Computed values

Formula; Symmetry; Functional; Mean Co spin magnetic moment including the spin polarization it induces [μ_B]
CoF₃; #127; r2SCAN+U; 4